Relaxed structures from a DFT study of the reaction O-H* + In(acac)3 → O-In(acac)2* + Hacac (first ligand exchange) on hydroxylated α-Al2O3(0001), with 15.3 bridging OH per nm²

They can include metastable forms, forms that only their symmetry keeps from distorting, and reference structures, such as a clean host or a free molecule. Many lattices were held, and may come from another functional. Learned potentials proposed many of the starting structures, and made any amorphous part.

A slab (49 Al, 10 C, 34 H, 1 In and 88 O atoms), relaxed in r2SCAN+rVV10 with the first 35 atoms held:
182
Lattice="12.5758 0 0 -6.2879 10.891 0 0 0 27.5" pbc="T T F"
Al 0.001 0 6
Al 8.085 1.556 6
Al 3.594 3.112 6
Al -0.897 4.668 6
Al 7.187 6.224 6
Al 2.696 7.78 6
Al -1.796 9.335 6
O 11.002 0.59 6.137
O 1.299 1.069 6.137
O 3.871 1.453 6.137
O 6.511 2.146 6.137
O 9.383 2.625 6.137
O -0.621 3.009 6.137
O 2.019 3.702 6.137
O 4.892 4.181 6.137
O 7.464 4.565 6.137
O -2.472 5.258 6.137
O 0.401 5.737 6.137
O 2.972 6.121 6.137
O 5.612 6.814 6.137
O -4.091 7.293 6.137
O -1.519 7.677 6.137
O 1.121 8.369 6.137
O 3.994 8.848 6.137
O 6.565 9.233 6.137
O -3.37 9.925 6.137
O -0.498 10.404 6.137
O 2.074 10.789 6.137
Al 5.391 1.038 7.002
Al 0.899 2.594 7.002
Al 8.984 4.149 7.002
Al 4.492 5.705 7.002
Al 0.001 7.261 7.002
Al -4.491 8.817 7.002
Al 3.594 10.373 7.002
Al 2.696 0.516 7.28
Al 10.779 2.072 7.279
Al 6.29 3.63 7.279
Al 1.796 5.19 7.276
Al -2.694 6.744 7.278
Al 5.39 8.298 7.279
Al 0.899 9.855 7.281
O 4.272 0.072 8.285
O 6.785 0.563 8.279
O 9.602 0.933 8.278
O -0.213 1.618 8.282
O 2.295 2.115 8.281
O 5.105 2.49 8.28
O 7.871 3.176 8.283
O 10.384 3.665 8.278
O 0.613 4.038 8.276
O 3.377 4.734 8.274
O 5.891 5.225 8.277
O 8.703 5.596 8.278
O -1.118 6.291 8.272
O 1.397 6.785 8.274
O 4.211 7.155 8.274
O 6.975 7.842 8.28
O -3.092 8.339 8.278
O -0.288 8.715 8.274
O 2.48 9.405 8.276
O 4.992 9.892 8.275
O -4.773 10.265 8.281
Al 3.593 3.118 9.139
Al -0.901 4.67 9.139
Al 7.194 6.218 9.15
Al 8.089 1.551 9.158
Al 2.697 7.788 9.158
Al -1.797 9.337 9.161
Al 6.287 10.881 9.151
Al 5.386 1.043 9.613
Al 0.897 2.583 9.601
Al 8.982 4.14 9.61
Al 4.497 5.715 9.596
Al -0.003 7.274 9.598
Al -4.488 8.809 9.612
Al 3.588 10.366 9.612
O 0.197 5.617 10.43
O 2.971 6.353 10.43
O 1.298 8.274 10.45
O 8.361 0.136 10.454
O 11.19 0.462 10.468
O 1.109 0.953 10.472
O 3.856 1.691 10.472
O 6.689 2.045 10.471
O 9.205 2.519 10.476
O -0.609 3.203 10.48
O 2.194 3.61 10.463
O 4.701 4.085 10.46
O 7.468 4.786 10.464
O -2.284 5.121 10.465
O 5.806 6.693 10.463
O 8.314 7.181 10.47
O -1.516 7.894 10.46
O 3.804 8.734 10.458
O 6.561 9.437 10.464
O -3.182 9.801 10.473
O -0.694 10.307 10.465
Al 1.786 5.262 11.318
Al 2.696 0.506 11.375
Al 10.785 2.042 11.405
Al 6.288 3.631 11.394
Al -2.666 6.729 11.388
Al 5.371 8.266 11.399
Al 0.903 9.885 11.391
Al 8.067 1.586 11.735
Al 3.577 3.155 11.691
Al -0.907 4.628 11.702
Al 7.186 6.236 11.712
Al 2.64 7.792 11.749
Al -1.79 9.347 11.744
Al 6.257 10.848 11.716
H -0.433 6.64 12.541
O 4.197 7.298 12.54
O 4.051 0.012 12.612
O 6.919 0.481 12.581
H 4.818 0.613 12.648
O 9.605 1.093 12.567
O 2.355 2.079 12.582
O 5.077 2.692 12.592
O 7.663 3.112 12.63
O -1.986 3.513 12.637
O 0.685 4.288 12.624
O 3.17 4.699 12.601
O 6.049 5.115 12.602
H 3.919 5.33 12.603
O 8.727 5.768 12.581
O -1.277 6.159 12.585
O 1.478 6.679 12.565
O 6.773 7.748 12.629
O -2.881 8.195 12.643
H 7.516 8.376 12.642
O -0.247 9.006 12.624
O 2.275 9.341 12.597
O 5.125 9.736 12.594
H 3.042 9.938 12.634
O -4.754 10.434 12.556
O -0.447 1.444 12.668
H 1.099 3.408 12.669
H 8.405 3.741 12.651
H 0.396 1.902 12.761
H 0.192 8.187 12.888
H 7.194 0.108 13.424
H 6.435 4.807 13.428
H 9.775 1.333 13.478
H 2.639 1.86 13.475
H 5.18 3.044 13.483
H -1.554 3.281 13.467
H 8.849 6.126 13.464
H 4.258 7.389 13.497
H -2.433 7.925 13.455
H 5.436 9.457 13.458
H -4.544 10.576 13.479
In 1.631 5.573 14.334
H 9.692 4.566 14.818
H 6.135 6.779 14.78
H 3.947 1.293 14.975
H -0.451 9.811 14.991
O 3.589 6.215 15.108
O 2.231 3.668 15.225
O -0.262 4.95 15.226
O 1.113 7.431 15.378
C 4.573 5.492 15.463
C 3.395 3.29 15.565
C -1.24 5.686 15.575
C 4.535 4.103 15.667
C 5.864 6.226 15.688
C -0.04 7.86 15.684
C -2.541 4.959 15.782
C -1.198 7.07 15.78
C 3.551 1.817 15.857
C -0.158 9.339 15.937
H 5.449 3.625 16
H 6.68 5.556 15.966
H 2.581 1.388 16.112
H -2.113 7.561 16.095
H 9.262 5.601 16.211
H 0.811 9.739 16.239
H 10.2 4.101 16.44
H 5.721 6.96 16.488
H 4.261 1.641 16.667
H -0.919 9.568 16.686

A slab (49 Al, 10 C, 34 H, 1 In and 88 O atoms), relaxed in r2SCAN+rVV10 with the first 35 atoms held:
182
Lattice="12.5758 0 0 -6.2879 10.891 0 0 0 27.5" pbc="T T F"
Al 0.001 0 6
Al 8.085 1.556 6
Al 3.594 3.112 6
Al -0.897 4.668 6
Al 7.187 6.224 6
Al 2.696 7.78 6
Al -1.796 9.335 6
O 11.002 0.59 6.137
O 1.299 1.069 6.137
O 3.871 1.453 6.137
O 6.511 2.146 6.137
O 9.383 2.625 6.137
O -0.621 3.009 6.137
O 2.019 3.702 6.137
O 4.892 4.181 6.137
O 7.464 4.565 6.137
O -2.472 5.258 6.137
O 0.401 5.737 6.137
O 2.972 6.121 6.137
O 5.612 6.814 6.137
O -4.091 7.293 6.137
O -1.519 7.677 6.137
O 1.121 8.369 6.137
O 3.994 8.848 6.137
O 6.565 9.233 6.137
O -3.37 9.925 6.137
O -0.498 10.404 6.137
O 2.074 10.789 6.137
Al 5.391 1.038 7.002
Al 0.899 2.594 7.002
Al 8.984 4.149 7.002
Al 4.492 5.705 7.002
Al 0.001 7.261 7.002
Al -4.491 8.817 7.002
Al 3.594 10.373 7.002
Al 2.696 0.517 7.28
Al 10.78 2.073 7.279
Al 6.29 3.63 7.279
Al 1.796 5.19 7.276
Al -2.694 6.744 7.278
Al 5.39 8.298 7.279
Al 0.899 9.855 7.28
O 4.272 0.072 8.284
O 6.785 0.563 8.279
O 9.602 0.933 8.278
O -0.213 1.618 8.282
O 2.295 2.115 8.282
O 5.105 2.49 8.28
O 7.872 3.176 8.283
O 10.385 3.665 8.278
O 0.613 4.038 8.277
O 3.377 4.734 8.274
O 5.891 5.225 8.276
O 8.704 5.596 8.278
O -1.117 6.291 8.273
O 1.397 6.785 8.274
O 4.211 7.155 8.273
O 6.975 7.842 8.28
O -3.092 8.339 8.278
O -0.288 8.715 8.274
O 2.48 9.405 8.276
O 4.993 9.892 8.275
O -4.773 10.265 8.281
Al 3.593 3.118 9.139
Al -0.901 4.67 9.14
Al 7.194 6.218 9.149
Al 8.089 1.551 9.158
Al 2.697 7.788 9.157
Al -1.797 9.337 9.161
Al 6.288 10.881 9.151
Al 5.386 1.043 9.612
Al 0.897 2.583 9.602
Al 8.983 4.14 9.61
Al 4.497 5.716 9.596
Al -0.003 7.274 9.598
Al -4.488 8.809 9.612
Al 3.589 10.366 9.611
O 0.197 5.617 10.432
O 2.97 6.353 10.431
O 1.299 8.274 10.449
O 8.361 0.136 10.453
O 11.19 0.462 10.468
O 1.11 0.953 10.472
O 3.857 1.691 10.472
O 6.69 2.044 10.471
O 9.205 2.518 10.476
O -0.609 3.203 10.482
O 2.194 3.611 10.465
O 4.7 4.085 10.46
O 7.468 4.786 10.462
O -2.284 5.121 10.465
O 5.806 6.693 10.462
O 8.314 7.181 10.469
O -1.516 7.893 10.46
O 3.805 8.734 10.457
O 6.562 9.437 10.464
O -3.181 9.801 10.473
O -0.694 10.307 10.464
Al 1.785 5.263 11.319
Al 2.698 0.506 11.376
Al 10.784 2.041 11.405
Al 6.288 3.631 11.392
Al -2.666 6.728 11.387
Al 5.372 8.267 11.397
Al 0.904 9.885 11.389
Al 8.067 1.587 11.735
Al 3.577 3.155 11.691
Al -0.906 4.628 11.704
Al 7.186 6.237 11.711
Al 2.642 7.794 11.748
Al -1.788 9.346 11.743
Al 6.258 10.849 11.717
O 4.2 7.299 12.537
O 4.053 0.011 12.613
O 6.919 0.48 12.582
H 4.821 0.611 12.649
O 9.605 1.093 12.567
O 2.358 2.079 12.584
O 5.079 2.691 12.591
O 7.662 3.112 12.63
O -1.986 3.512 12.637
O 0.687 4.293 12.628
O 3.173 4.702 12.602
O 6.049 5.115 12.601
H 3.926 5.33 12.599
O 8.726 5.768 12.579
O -1.281 6.156 12.588
H -0.435 6.636 12.556
O 1.479 6.683 12.566
O 6.773 7.748 12.628
O -2.88 8.195 12.643
H 7.517 8.375 12.641
O -0.244 9.003 12.621
O 2.278 9.343 12.595
O 5.125 9.736 12.593
H 3.045 9.939 12.63
O -4.753 10.435 12.557
O -0.446 1.445 12.669
H 1.098 3.412 12.674
H 8.405 3.741 12.653
H 0.396 1.904 12.76
H 0.195 8.176 12.864
H 7.197 0.105 13.422
H 6.438 4.805 13.425
H 9.773 1.326 13.48
H 2.646 1.855 13.475
H 5.186 3.037 13.483
H -1.558 3.275 13.467
H 8.846 6.124 13.462
H 4.272 7.375 13.495
H -2.428 7.924 13.453
H 5.431 9.457 13.459
H -4.542 10.572 13.48
In 1.669 5.586 14.336
H 9.755 4.639 14.806
H 6.181 6.768 14.796
H 3.964 1.295 14.994
H -0.412 9.864 14.991
O 3.645 6.208 15.096
O 2.245 3.683 15.234
O -0.225 5.008 15.242
O 1.207 7.459 15.387
C 4.617 5.475 15.461
C 3.405 3.291 15.575
C -1.191 5.773 15.568
C 4.556 4.089 15.676
C 5.918 6.193 15.691
C 0.061 7.92 15.671
C -2.512 5.079 15.761
C -1.118 7.156 15.758
C 3.542 1.817 15.866
H 6.731 5.51 15.943
C -0.028 9.403 15.909
H 5.462 3.599 16.015
H -2.026 7.673 16.05
H 2.563 1.392 16.089
H -3.289 5.755 16.124
H 0.965 9.802 16.117
H -2.389 4.257 16.471
H 5.789 6.905 16.512
H 4.225 1.632 16.697
H -0.715 9.643 16.724

A slab (49 Al, 10 C, 34 H, 1 In and 88 O atoms), relaxed in r2SCAN+rVV10 with the first 35 atoms held:
182
Lattice="12.5758 0 0 -6.2879 10.891 0 0 0 27.5" pbc="T T F"
Al 0.001 0 6
Al 8.085 1.556 6
Al 3.594 3.112 6
Al -0.897 4.668 6
Al 7.187 6.224 6
Al 2.696 7.78 6
Al -1.796 9.335 6
O 11.002 0.59 6.137
O 1.299 1.069 6.137
O 3.871 1.453 6.137
O 6.511 2.146 6.137
O 9.383 2.625 6.137
O -0.621 3.009 6.137
O 2.019 3.702 6.137
O 4.892 4.181 6.137
O 7.464 4.565 6.137
O -2.472 5.258 6.137
O 0.401 5.737 6.137
O 2.972 6.121 6.137
O 5.612 6.814 6.137
O -4.091 7.293 6.137
O -1.519 7.677 6.137
O 1.121 8.369 6.137
O 3.994 8.848 6.137
O 6.565 9.233 6.137
O -3.37 9.925 6.137
O -0.498 10.404 6.137
O 2.074 10.788 6.137
Al 5.39 1.038 7.002
Al 0.899 2.594 7.002
Al 8.984 4.149 7.002
Al 4.492 5.705 7.002
Al 0.001 7.261 7.002
Al -4.49 8.817 7.002
Al 3.594 10.373 7.002
Al 2.696 0.516 7.28
Al 10.779 2.072 7.279
Al 6.29 3.63 7.28
Al 1.796 5.19 7.276
Al -2.694 6.744 7.278
Al 5.39 8.298 7.28
Al 0.898 9.855 7.281
O 4.271 0.072 8.285
O 6.785 0.563 8.279
O 9.602 0.933 8.278
O -0.213 1.618 8.282
O 2.295 2.115 8.282
O 5.104 2.49 8.281
O 7.872 3.176 8.283
O 10.384 3.665 8.278
O 0.613 4.038 8.276
O 3.377 4.734 8.274
O 5.891 5.225 8.277
O 8.703 5.596 8.278
O -1.118 6.291 8.272
O 1.396 6.785 8.274
O 4.211 7.155 8.274
O 6.975 7.842 8.281
O -3.092 8.339 8.278
O -0.288 8.715 8.274
O 2.48 9.405 8.276
O 4.993 9.892 8.275
O -4.773 10.265 8.282
Al 3.593 3.117 9.14
Al -0.901 4.67 9.139
Al 8.089 1.551 9.158
Al 7.194 6.218 9.15
Al 2.697 7.788 9.157
Al -1.797 9.338 9.161
Al 6.287 10.881 9.151
Al 5.386 1.043 9.613
Al 0.897 2.582 9.602
Al 8.983 4.14 9.61
Al 4.497 5.715 9.597
Al -0.003 7.274 9.598
Al -4.488 8.809 9.613
Al 3.589 10.365 9.612
O 0.196 5.617 10.429
O 2.97 6.353 10.43
O 1.298 8.274 10.448
O 8.361 0.135 10.453
O 11.19 0.462 10.468
O 1.11 0.953 10.473
O 3.857 1.691 10.473
O 6.69 2.044 10.472
O 9.205 2.519 10.476
O -0.609 3.203 10.481
O 2.194 3.61 10.463
O 4.701 4.085 10.461
O 7.468 4.786 10.464
O -2.284 5.122 10.465
O 5.806 6.693 10.464
O 8.314 7.181 10.469
O -1.516 7.894 10.46
O 3.804 8.734 10.457
O 6.561 9.437 10.464
O -3.181 9.801 10.474
O -0.694 10.307 10.465
Al 1.785 5.263 11.317
Al 2.697 0.506 11.377
Al 10.785 2.041 11.406
Al 6.288 3.631 11.394
Al -2.665 6.729 11.387
Al 5.371 8.266 11.399
Al 0.903 9.885 11.389
Al 8.067 1.586 11.735
Al 3.578 3.156 11.693
Al -0.907 4.628 11.702
Al 7.187 6.236 11.713
Al 2.64 7.793 11.747
Al -1.789 9.347 11.745
Al 6.257 10.848 11.717
H -0.431 6.639 12.544
O 4.197 7.297 12.538
O 4.052 0.011 12.614
O 6.919 0.48 12.582
O 9.605 1.093 12.568
O 2.356 2.08 12.583
O 5.079 2.692 12.593
O 7.664 3.112 12.63
O -1.986 3.513 12.636
O 0.685 4.29 12.623
O 3.17 4.702 12.601
O 6.051 5.115 12.605
H 3.919 5.334 12.602
O 8.728 5.768 12.581
O -1.277 6.158 12.586
O 1.476 6.681 12.563
O 6.773 7.747 12.629
O -2.88 8.194 12.644
H 7.515 8.376 12.644
O -0.245 9.005 12.622
O 2.277 9.342 12.595
O 5.123 9.736 12.593
H 3.044 9.939 12.631
O -4.754 10.434 12.556
H 4.819 0.612 12.651
O -0.447 1.443 12.669
H 1.099 3.409 12.667
H 8.407 3.74 12.65
H 0.394 1.903 12.764
H 0.196 8.183 12.877
H 7.199 0.104 13.422
H 6.441 4.805 13.428
H 9.772 1.333 13.48
H 2.637 1.865 13.478
H 5.189 3.04 13.484
H -1.558 3.283 13.468
H 8.851 6.127 13.463
H 4.26 7.385 13.495
H -2.431 7.918 13.454
H 5.421 9.462 13.463
H -4.544 10.572 13.48
In 1.635 5.576 14.332
H 9.705 4.562 14.802
H 6.155 6.772 14.787
H 3.928 1.304 14.991
H -0.398 9.806 14.988
O 3.592 6.231 15.101
O 2.246 3.676 15.22
O -0.252 4.943 15.227
O 1.108 7.431 15.379
C 4.573 5.517 15.479
C 3.407 3.308 15.582
C -1.233 5.673 15.58
C 4.539 4.13 15.699
C 5.858 6.262 15.712
C -0.044 7.853 15.695
C -2.532 4.939 15.774
C -1.197 7.055 15.796
C 3.564 1.838 15.882
C -0.164 9.331 15.949
H 6.665 5.608 16.046
H 5.45 3.662 16.053
H -2.114 7.538 16.115
H 2.599 1.416 16.168
H 9.268 5.569 16.211
H 0.789 9.724 16.307
H 10.213 4.07 16.416
H 5.687 7.034 16.469
H 4.297 1.661 16.671
H -0.965 9.564 16.653

A slab (49 Al, 10 C, 34 H, 1 In and 88 O atoms), relaxed in r2SCAN+rVV10 with the first 35 atoms held:
182
Lattice="12.5758 0 0 -6.2879 10.891 0 0 0 27.5" pbc="T T F"
Al 0.001 0 6
Al 8.085 1.556 6
Al 3.594 3.112 6
Al -0.897 4.668 6
Al 7.187 6.224 6
Al 2.696 7.78 6
Al -1.796 9.335 6
O 11.002 0.59 6.137
O 1.299 1.069 6.137
O 3.871 1.453 6.137
O 6.511 2.146 6.137
O 9.383 2.625 6.137
O -0.621 3.009 6.137
O 2.019 3.702 6.137
O 4.892 4.181 6.137
O 7.464 4.565 6.137
O -2.472 5.258 6.137
O 0.401 5.737 6.137
O 2.972 6.121 6.137
O 5.612 6.814 6.137
O -4.091 7.293 6.137
O -1.519 7.677 6.137
O 1.121 8.369 6.137
O 3.994 8.848 6.137
O 6.565 9.233 6.137
O -3.37 9.925 6.137
O -0.498 10.404 6.137
O 2.074 10.789 6.137
Al 5.391 1.038 7.002
Al 0.899 2.594 7.002
Al 8.984 4.149 7.002
Al 4.492 5.705 7.002
Al 0.001 7.261 7.002
Al -4.49 8.817 7.002
Al 3.594 10.373 7.002
Al 2.696 0.517 7.28
Al 10.779 2.072 7.279
Al 6.29 3.63 7.279
Al 1.796 5.19 7.276
Al -2.694 6.744 7.278
Al 5.39 8.298 7.28
Al 0.898 9.855 7.28
O 4.272 0.072 8.285
O 6.785 0.563 8.279
O 9.602 0.933 8.279
O -0.213 1.618 8.282
O 2.295 2.115 8.282
O 5.105 2.49 8.281
O 7.872 3.176 8.283
O 10.384 3.665 8.278
O 0.613 4.038 8.276
O 3.377 4.735 8.274
O 5.891 5.225 8.277
O 8.704 5.596 8.278
O -1.118 6.291 8.272
O 1.397 6.785 8.274
O 4.211 7.155 8.274
O 6.975 7.842 8.281
O -3.092 8.339 8.278
O -0.288 8.715 8.275
O 2.48 9.406 8.276
O 4.993 9.892 8.275
O -4.773 10.265 8.282
Al 3.594 3.118 9.14
Al -0.901 4.67 9.139
Al 7.194 6.219 9.15
Al 8.089 1.551 9.158
Al 2.697 7.788 9.157
Al -1.797 9.338 9.161
Al 6.288 10.881 9.151
Al 5.387 1.043 9.613
Al 0.898 2.583 9.602
Al 8.983 4.14 9.61
Al 4.497 5.716 9.597
Al -0.003 7.274 9.598
Al -4.487 8.809 9.612
Al 3.589 10.366 9.612
O 0.196 5.617 10.43
O 2.971 6.354 10.431
O 1.298 8.274 10.449
O 8.361 0.136 10.453
O 11.19 0.463 10.468
O 1.11 0.953 10.472
O 3.857 1.691 10.472
O 6.69 2.045 10.472
O 9.205 2.519 10.477
O -0.609 3.203 10.48
O 2.194 3.611 10.463
O 4.701 4.085 10.46
O 7.468 4.786 10.464
O -2.284 5.121 10.465
O 5.806 6.693 10.463
O 8.314 7.181 10.47
O -1.516 7.893 10.46
O 3.804 8.734 10.457
O 6.562 9.437 10.464
O -3.181 9.801 10.474
O -0.694 10.307 10.465
Al 1.785 5.263 11.317
Al 2.698 0.506 11.376
Al 10.785 2.042 11.405
Al 6.288 3.631 11.394
Al -2.665 6.728 11.388
Al 5.371 8.266 11.398
Al 0.904 9.885 11.39
Al 8.067 1.587 11.736
Al 3.577 3.156 11.691
Al -0.906 4.628 11.702
Al 7.186 6.236 11.712
Al 2.641 7.793 11.748
Al -1.788 9.346 11.744
Al 6.258 10.848 11.716
H -0.433 6.638 12.55
O 4.197 7.299 12.539
O 4.053 0.011 12.613
O 6.92 0.48 12.582
H 4.82 0.612 12.65
O 9.605 1.093 12.567
O 2.355 2.08 12.582
O 5.078 2.691 12.592
O 7.662 3.112 12.631
O -1.984 3.512 12.637
O 0.687 4.29 12.622
O 3.172 4.702 12.601
O 6.049 5.116 12.602
H 3.921 5.332 12.601
O 8.727 5.768 12.581
O -1.279 6.157 12.586
O 1.477 6.681 12.565
O 6.774 7.748 12.628
O -2.88 8.195 12.644
H 7.517 8.375 12.642
O -0.244 9.003 12.622
O 2.277 9.342 12.595
O 5.125 9.736 12.594
H 3.044 9.939 12.632
O -4.753 10.435 12.556
O -0.446 1.443 12.669
H 1.099 3.408 12.667
H 8.404 3.741 12.653
H 0.396 1.901 12.763
H 0.197 8.18 12.872
H 7.197 0.106 13.423
H 6.432 4.809 13.429
H 9.776 1.331 13.479
H 2.636 1.865 13.477
H 5.185 3.039 13.483
H -1.553 3.278 13.466
H 8.849 6.125 13.463
H 4.261 7.389 13.496
H -2.431 7.921 13.454
H 5.433 9.458 13.459
H -4.541 10.57 13.48
In 1.646 5.573 14.333
H 9.716 4.568 14.79
H 6.159 6.776 14.777
H 3.919 1.292 14.971
H -0.408 9.804 14.981
O 3.606 6.222 15.104
O 2.252 3.67 15.222
O -0.245 4.945 15.226
O 1.129 7.426 15.386
C 4.589 5.503 15.468
C 3.416 3.298 15.571
C -1.225 5.681 15.57
C 4.552 4.116 15.678
C 5.878 6.244 15.694
C -0.025 7.855 15.688
C -2.529 4.955 15.761
C -1.183 7.064 15.781
C 3.572 1.827 15.868
C -0.143 9.334 15.937
H 5.466 3.641 16.019
H 6.69 5.581 15.998
H -2.099 7.554 16.091
H 2.611 1.409 16.171
H 9.271 5.596 16.182
H 0.818 9.732 16.265
H 10.203 4.095 16.417
H 5.721 6.996 16.473
H 4.319 1.648 16.644
H -0.924 9.568 16.663

A slab (49 Al, 10 C, 34 H, 1 In and 88 O atoms), relaxed in r2SCAN+rVV10 with the first 35 atoms held:
182
Lattice="12.5758 0 0 -6.2879 10.891 0 0 0 27.5" pbc="T T F"
Al 0.001 0 6
Al 8.085 1.556 6
Al 3.594 3.112 6
Al -0.897 4.668 6
Al 7.187 6.224 6
Al 2.696 7.78 6
Al -1.796 9.335 6
O 11.002 0.59 6.137
O 1.299 1.069 6.137
O 3.871 1.453 6.137
O 6.511 2.146 6.137
O 9.383 2.625 6.137
O -0.621 3.009 6.137
O 2.019 3.702 6.137
O 4.892 4.181 6.137
O 7.464 4.565 6.137
O -2.472 5.258 6.137
O 0.401 5.737 6.137
O 2.972 6.121 6.137
O 5.612 6.814 6.137
O -4.091 7.293 6.137
O -1.519 7.677 6.137
O 1.121 8.369 6.137
O 3.994 8.848 6.137
O 6.565 9.233 6.137
O -3.37 9.925 6.137
O -0.498 10.404 6.137
O 2.074 10.789 6.137
Al 5.391 1.038 7.002
Al 0.899 2.594 7.002
Al 8.984 4.149 7.002
Al 4.492 5.705 7.002
Al 0.001 7.261 7.002
Al -4.49 8.817 7.002
Al 3.594 10.373 7.002
Al 2.695 0.519 7.278
Al 10.781 2.076 7.28
Al 6.29 3.631 7.279
Al 1.795 5.186 7.279
Al -2.694 6.74 7.279
Al 5.391 8.299 7.279
Al 0.9 9.855 7.278
O 4.281 0.066 8.282
O 6.79 0.558 8.283
O 9.6 0.931 8.279
O -0.214 1.622 8.277
O 2.298 2.114 8.272
O 5.11 2.487 8.278
O 7.867 3.176 8.282
O 10.378 3.67 8.276
O 0.614 4.047 8.28
O 3.38 4.735 8.276
O 5.888 5.226 8.276
O 8.698 5.598 8.277
O -1.118 6.293 8.277
O 1.397 6.785 8.275
O 4.208 7.155 8.278
O 6.971 7.847 8.278
O -3.093 8.337 8.277
O -0.283 8.714 8.28
O 2.481 9.402 8.282
O 4.994 9.895 8.279
O -4.771 10.266 8.276
Al 3.595 3.111 9.138
Al 7.186 6.221 9.15
Al 2.695 7.777 9.148
Al -1.799 9.333 9.149
Al 0.007 0.003 9.151
Al 8.092 1.556 9.154
Al -0.907 4.667 9.165
Al 5.393 1.034 9.608
Al 0.893 2.599 9.61
Al 8.98 4.148 9.614
Al 4.491 5.705 9.607
Al -0.008 7.27 9.597
Al -4.492 8.817 9.604
Al 3.603 10.374 9.608
O 2.217 3.595 10.448
O 0.195 5.654 10.45
O 8.37 0.122 10.462
O 11.188 0.478 10.471
O 1.119 0.963 10.452
O 3.875 1.672 10.457
O 6.692 2.026 10.478
O 9.195 2.52 10.471
O -0.623 3.236 10.456
O 4.705 4.077 10.468
O 7.453 4.783 10.462
O -2.287 5.135 10.466
O 2.966 6.337 10.458
O 5.802 6.703 10.457
O 8.292 7.181 10.454
O -1.523 7.899 10.469
O 1.31 8.257 10.465
O 3.821 8.738 10.462
O 6.575 9.462 10.462
O -3.181 9.815 10.46
O -0.675 10.289 10.476
Al 2.698 0.516 11.383
Al 10.786 2.086 11.398
Al 6.289 3.624 11.4
Al 1.751 5.191 11.351
Al -2.719 6.717 11.368
Al 5.416 8.305 11.387
Al 0.923 9.848 11.365
Al -0.01 0.03 11.72
Al 8.064 1.573 11.723
Al 3.579 3.121 11.69
Al 7.149 6.237 11.72
Al 2.732 7.788 11.716
Al -1.817 9.345 11.712
Al -0.874 4.686 11.765
O 8.681 5.747 12.549
O 4.264 7.31 12.531
O 6.945 0.412 12.611
H 4.829 0.603 12.641
O 9.6 1.109 12.589
O -0.413 1.553 12.603
O 2.445 2.014 12.578
H 0.309 2.207 12.644
O 5.099 2.67 12.584
O 7.658 3.091 12.63
O -2.013 3.555 12.635
O 0.665 4.294 12.571
O 3.18 4.668 12.62
O 6.022 5.11 12.611
O -1.406 6.202 12.628
O 1.635 6.679 12.646
O 6.781 7.77 12.62
O -2.972 8.23 12.575
H 7.554 8.364 12.633
O -0.266 8.811 12.599
O 2.289 9.316 12.605
O 5.16 9.783 12.613
H 3.034 9.945 12.632
O -4.758 10.458 12.577
O -2.204 10.866 12.625
H 8.41 3.711 12.651
H 3.932 5.293 12.676
H -0.809 6.951 12.73
H 0.83 7.204 12.745
H 7.378 0.131 13.424
H 2.764 1.713 13.435
H 5.564 9.452 13.421
H 9.735 1.466 13.469
H 5.162 3.017 13.478
H -1.58 3.316 13.465
H 6.4 4.839 13.453
H 8.913 5.93 13.459
H 4.419 7.354 13.475
H -2.696 7.991 13.462
H -0.119 9.166 13.481
H -4.596 10.75 13.478
In 1.676 4.654 14.331
H 11.821 0.656 14.815
H 3.623 9.035 14.805
H 5.071 1.267 14.98
O 0.473 3.001 15.195
O 3.29 3.422 15.203
O 2.908 6.227 15.237
H -2.02 7.023 15.274
O 0.098 5.714 15.369
C 0.813 1.844 15.571
C 3.279 2.219 15.624
C 2.513 7.392 15.558
C 0.067 6.951 15.652
C 1.18 7.793 15.742
C 3.587 8.435 15.724
C -0.312 0.871 15.796
C 2.141 1.415 15.775
H -1.352 8.593 15.845
C 4.63 1.624 15.921
C -1.304 7.507 15.943
H 4.555 7.957 15.882
H 1.009 8.83 16.011
H 2.292 0.406 16.143
H 5.288 2.393 16.33
H 6.301 10.833 16.267
H 11.493 1.347 16.408
H 4.568 0.778 16.607
H 3.368 9.115 16.55
H -1.59 7.241 16.966
